First-principles data

Formula, Space group, Case, Theory, ¹¹B quadrupolar coupling constant CQ [MHz], Atomic spin population (Voronoi partitioning) [electrons]
BN, F-43m, "C_{B}-C_{B} associate, charge +1, spin 1/2, about Cs symmetry, nucleus: B with 4 N at 1.55 to 1.57 Å, 2.34 Å from the atom with the most spin", r²SCAN on HSE06 geometries, 0.35, 0.022